Simulation summary

α-cristobalite SiO2(101) surface with a single-silanol density of 4.9 nm⁻², reaction O-Mn(EtCp)* + H2S → O-Mn(SH)* + EtCpH (co-reactant's ligand exchange; following O-H* + Mn(EtCp)2 → O-Mn(EtCp)* + EtCpH; the grafted Mn is bonded to one O and one OH of the surface), A = 1.63 nm² per surface cell
functional: ωB97M-V//r²SCAN+rVV10
remark: not checked against measurements
adsorption energy before reaction (negative if bound): -0.49 eV
energy of reaction between isolated reactants and isolated products: 0.26 eV
overall reaction energy at the best site found, separated reactants to separated products: 0.03 eV
reaction energy from separated reactants to adsorbed products, before desorption: -0.63 eV
energy needed to release the adsorbed product into the gas phase: 0.89 eV